Calculated properties

bcc W Σ9 (114)[1-10] symmetric tilt grain boundary, F diffusion / RPBE (remark: the same calculation in r2SCAN missed its lab check) / energy of the substitutional F above the most stable state of F there: 0.85 eV / energy of the interstitial F above the most stable state of F there: 0.00 eV